## w-AlN:B with B at 8.33% of cation sites, (0001) growth plane, +3% biaxial strain, disorder represented by a single quasi-random Al44B4N48 supercell
GGA-PBEsol results
remark: the same calculation in r2SCAN+rVV10 missed its lab check
optical permittivity perpendicular to c: 4.73
optical permittivity along c: 4.89

## isolated system of one neutral potassium atom and one neutral cobalt atom, lowest unrestricted SCF solution located
scalar-relativistic PBE0 results
remark: unlike r2SCAN's
net number of unpaired spins (1.5 Å apart): 2

## uncovered Cu(100) surface, etch step CF4(g) → CF3 (on 1 Cu) + F (on 2 Cu) (CF4 breaking its C-F bond), 1.01 nm² supercell
r2SCAN+rVV10 results
F-C distance at the transition state (a bond that the reaction breaks): 1.97 Å
lower bound on the transition state's imaginary frequency: 372 cm-1

## gaseous BCl(NH2)⁻, singlet, anion of: amidochloroboron
ωB97X-D3(BJ) results
Hirshfeld charge on the B atom: -0.43 e
Hirshfeld charge on the Cl atom: -0.38 e
Hirshfeld charge on the amido ligand: -0.19 e

## TiF2* on N/Ti-terminated TiN(100)
rev-vdW-DF2 results
remark: this method missed its lab check
formation energy (against Ti(s), HF(g) and H2(g)): -3.72 eV

## isolated system of one neutral technetium atom and one neutral cesium atom, lowest electronic state found, head-on collision, vs. center-of-mass energy
scalar-relativistic r2SCAN results
remark: not checked against measurements; r2SCAN's free Tc atom has a configuration that isn't the lowest in CCSD(T)
distance of closest approach (at 1 eV): 2.208 Å
distance of closest approach (at 3 eV): 2.002 Å
distance of closest approach (at 10 eV): 1.768 Å
distance of closest approach (at 30 eV): 1.526 Å
distance of closest approach (at 100 eV): 1.240 Å

## α-cristobalite SiO2(101) with 4.9 NH2 per nm², cell's unreacted N-H bonds (14, held in place) around the step N-H* + SiMe3(NMe2) → N-SiMe3* + HNMe2, 1.6 nm² cell
PBEsol Born charges results
remark: not checked against measurements; one of several forms of this termination; rough, from few k-points
summed infrared intensity of their stretches (before the step, field normal to the surface): 68 km/mol

## W(110) with adsorbed W(CO)5
rev-vdW-DF2 results
shortest bond from adsorbate W to surface W: 2.63 Å
shortest bond from adsorbate C to surface W: 2.03 Å
shortest bond from adsorbate O to surface W: 2.03 Å
longest W-C bond length within the adsorbate: 2.65 Å
longest C-O bond length within the adsorbate: 1.35 Å
longest W-O bond length within the adsorbate: 2.25 Å

## otherwise clean Si(001)-2×1 at ε∥ = +3.0%, reaction H* + H* → H2(g) (recombinative desorption) at the two atoms of one dimer (Si-H and Si-H), 2.51 nm² supercell
rev-vdW-DF2//r2SCAN+rVV10 results
remark: r2SCAN+rVV10 missed its lab check on barriers
activation barrier: 2.33 eV
reverse barrier (from the adsorbed products): 0.49 eV

## gaseous Zr(SiCl3)Cl3, name: trichloro(trichlorosilyl)zirconium
ωB97X-D3(BJ) results
Hirshfeld charge on the Zr atom: 0.56 e
Hirshfeld charge on the trichlorosilyl ligand: -0.14 e
Hirshfeld charge on each lone Cl on the central Zr: -0.14 e

## gas-phase reaction ZnMe(NEt2) → ZnMe(NHEt) + C2H4
PBE0-D3(BJ) results
remark: not checked against measurements
reaction enthalpy at 298 K: 95.9 kJ/mol
reaction entropy at 298 K and 1 bar: 174 J/(mol K)

## amorphous indium gallium oxide (1:5 In:Ga) with one O replaced by F, at an O site with original Ga–O bond lengths of 1.89, 1.93, 2.06 and 2.28 Å
HSE06 (relaxed in HSE06) results
remark: a learned potential made the glass; not checked against measurements; one site in one model; includes a lasting rearrangement of the glass
reaction energy of filling the O vacancy (negative if favourable) (from ½F2, charge 0 when empty and +1 when filled, Fermi level at the conduction band minimum): -4.70 eV
reaction energy of filling the O vacancy (negative if favourable) (from ½F2, charge +2 when empty and +1 when filled, Fermi level at the conduction band minimum): -4.48 eV

## h-BN, Ag at the B position
HSE results
remark: less sure for a partly filled d or f shell; the host's gap may be too narrow
transition level above valence band (-1/-2): 3.69 eV
transition level below conduction band (-1/-2): 1.82 eV

## COOH* → CO* + OH* on Si-terminated RhSi(011) (MnP type, lattice parameters b < a < c)
RPBE//rev-vdW-DF2 results
remark: not checked against measurements
reaction energy (each species adsorbed separately): -1.02 eV

## a-InGaZnO (In:Ga:Zn = 5:1:3), In atom (neighbours O at 2.07, 2.17, 2.17, 2.17 and 2.29 Å; nearest metal Zn at 3.19 Å; 4.63 Å from the defect) at an O vacancy (charge +1; the missing O was bonded to 4 In; nearest metals In at 2.0 Å, In at 2.4 Å, In at 2.6 Å, In at 2.6 Å and Zn at 3.3 Å)
HSE06 on r2SCAN geometries results
remark: a learned potential made the glass; it may ionize in a larger cell
net s spin on the atom (in its PAW sphere): 0.005 electrons
net p spin on the atom (in its PAW sphere): 0.003 electrons
net d spin on the atom (in its PAW sphere): 0.001 electrons

## Ir(111)-(2×2) with 0.25 ML of O in fcc sites, C atom (in C2H5; bonded to 2 H and C, and to Ir of the surface) of reacted ZnEt2 (split into C2H5Zn (on Ir) and C2H5 (on Ir)), adsorption density 0.98 nm⁻²
r2SCAN on r2SCAN+rVV10 geometries results
remark: other products may be lower
Bader charge of C (ground state): -0.15 e
Bader charge of C (with the core hole, counting its charge): -1.08 e
adsorbate's gain of Bader electrons with the core hole (which overstates the charge transfer): 0.76

## amorphous InGaZnO4 of low density (4.75 g/cm³), In atom (bonded to 4 O; 3.34 Å from the defect) at an O vacancy holding one H (charge +1; as H on metal; the missing O was bonded to 1 In, 1 Ga and 2 Zn; nearest metals Zn at 1.7 Å, Zn at 1.9 Å, Ga at 2.2 Å, In at 2.5 Å and Zn at 3.1 Å)
r²SCAN results
remark: such values missed their lab check, which had only other elements; a learned potential made the glass
quadrupole coupling C_Q of ¹¹⁵In: -399 MHz
field-gradient asymmetry η: 0.52

## a-InGaZnO (In:Ga:Zn = 2:1:2), In atom (bonded to 4 O; to 5 O without the defect; 2.42 Å from the defect) at an O vacancy (charge 0; the missing O was bonded to 3 In and 1 Ga; nearest metals Ga at 1.6 Å, In at 1.9 Å, In at 2.4 Å, In at 2.4 Å and Ga at 3.5 Å)
r²SCAN results
remark: such values missed their lab check, which had only other elements; a learned potential made the glass
quadrupole coupling C_Q of ¹¹⁵In: -241 MHz
field-gradient asymmetry η: 0.87

## gaseous TiS, name: titanium monosulfide
ωB97M-V//ωB97X-D3(BJ) results
Ti 4s share of the orbital emptied by vertical ionization: 62 %
Ti 3d share of the orbital emptied by vertical ionization: 32 %
root-mean-square radius of the orbital emptied by vertical ionization: 1.7 Å

## La_Hf–V_O pair at the 180° domain wall lying in the (010) plane of the polar o-phase (Pca2₁) of Hf0.5Zr0.5O2, tetragonal distortion in antiphase across a Pbca-like boundary, polar layers not offset, cation planes alternating along the c axis, net charge +1, pair at nonpolar parent coordinates (0, 0, 0) and (0.25, -0.25, -0.25), O site of coordination number 3, 53 Å² of boundary per pair, boundary motion with O traversing the cation plane
HSE06 on r2SCAN+rVV10 geometries results
remark: not checked against measurements
barrier for the same area of wall without the defect: 0.849 eV

## 4H-SiC, Ni at the Si position, Si(h) site, total magnetization 1 μ_B (q = +1) and 2 μ_B (q = 0)
HSE results
mass-weighted displacement ΔQ between the charge states (+1/0): 0.75 amu^½ Å
largest displacement of an atom between the charge states (+1/0): 0.06 Å

## isolated system of one neutral niobium atom and one neutral tungsten atom, lowest electronic state found, head-on collision, vs. center-of-mass energy
scalar-relativistic MP2 results
remark: not checked against measurements; lacks spin-orbit coupling, which matters here
distance of closest approach (at 100 eV): 1.140 Å

## an interstitial O2 molecule in amorphous In-Zn oxide (In:Zn = 5:1), at a site beside a void where it rests at charge 0 as a triplet O2 molecule, with O bonded to no metal, and O bonded to no metal
HISS results
remark: a learned potential made the glass; not checked against measurements, and a related check on crystals missed; one site in one model
effective correlation energy U: 0.22 eV

## the gas-phase dissociative electron attachment e⁻ + HfCl2(OH) → HfCl2 + OH⁻
PBE0-D3(BJ)//ωB97X-D3(BJ) results
remark: not checked against measurements
thermochemical threshold energy at 0 K: 4.07 eV

## Ru (space group P63/mmc), W_Ru at an edge ⟨a⟩ dislocation with a prismatic glide plane, dislocation with 1/3⟨11-20⟩ Burgers vector on the (1-100) slip plane, line sense along [0001], supercell length 8.5 Å per defect along the line
GGA-PBEsol results
distance from W to its nearest atom (at the core): 2.57 Å
Löwdin charge of W (at the core): 0.24 e
distance of its best site from the core's centre: 3.4 Å
excess Voronoi volume of its best site in the clean core: 9.2 %

## polar orthorhombic HfO2 (space group 29) with a cation-site Ti fraction of 6.25%, Hf30Ti2O64 SQS (one configuration), (001) film, in-plane strain -1% biaxial, single domain, long axis labelled 1, polarization axis labelled 3 with its sense taken from the fluorite parent
GGA-PBEsol results
remark: not checked against measurements
piezoelectric constant e33: -1.07 C/m²
piezoelectric constant e31: -1.47 C/m²
piezoelectric constant e32: -1.55 C/m²
piezoelectric constant e15: -0.20 C/m²
piezoelectric constant e24: 0.81 C/m²

## GaN(0001) surface with 3/4 ML OH and 1/4 ML H2O atop the surface Ga atoms, etch step *Ga + *OH + HF(g) → *Ga-F + H2O(g) (HF turning OH into H2O), 1.05 nm² supercell
HSE06-D3(BJ)//r2SCAN+rVV10 results
remark: not checked against measurements; a higher saddle may lie on the way; the polar slab has an unscreened field; the saddle covers only a later part of the step; the surface is metastable, as it has a lower form
activation barrier (from the start of the path): 0.38 eV
transition-state energy (relative to the separated reactants): -0.53 eV
overall barrier (largest rise from any state to a later one, desorption included): 0.66 eV

## bare α-Al2O3(0001), Al atom (in CH3Al; bonded to C, and to 3 O of the surface) of reacted AlHMe2 (split into CH3Al (on O), H (on Al) and CH3 (on Al)), coverage 0.73 per nm²
r2SCAN ΔSCF on r2SCAN+rVV10 geometries results
remark: its lab check passed, but had no case like this; its calibration, in a metal, may not carry over; other products may be lower
core-level Al 2p3/2 binding energy (from the vacuum level of the adsorbate-free surface, calibrated to one measured line): 78.88 eV

## OH-terminated amorphous Ta2O5 (4.7 OH nm⁻²), inhibitor layer of aniline (bound by aniline + OH* → C6H6N* + H2O), surface cell area 1.27 nm²
ωB97M-V//r2SCAN+rVV10 results
remark: r2SCAN+rVV10 missed its lab check on layers' densities and losses; one patch of a glass that a learned potential made; the full layer is unfavourable at 200 °C and 100 Pa; the slab has a lower form
reaction energy per added molecule (from 3.1 to 3.9 per nm²): 0.26 eV

## adsorbate-free (111) surface of CoSi2 with Si/Co/Si as its top three atomic layers, surface Co atom (bonded to 7 Si, and to S of the adsorbate; 0.4 Å below the adsorbate-free surface's top heavy atom) beside reacted SF4 (split into FS (on Co and Si) and 3 × F (on Si)), adsorption density 0.91 nm⁻²
PBEsol ΔSCF on r2SCAN+rVV10 geometries results
remark: its lab check passed, but had no case like this; other products may be lower
core-level Co 2p3/2 binding-energy shift (relative to the substrate's own line): 0.13 eV

## V2N (space group P-31m), Al on V's site
PBEsol on r2SCAN geometries results
remark: not checked against measurements
solution energy (against bulk Al and bulk V): 1.28 eV

## β-Si3N4(0001) with 6.0 OH and 6.0 NH per nm² and atomic H adsorbed, 0.67/nm² coverage
rev-vdW-DF2//r2SCAN+rVV10 results
remark: not checked against measurements; the surface is metastable, as it has a lower form
adsorption energy (negative if bound): -0.10 eV
adsorption energy (against half a free H2 molecule): 2.33 eV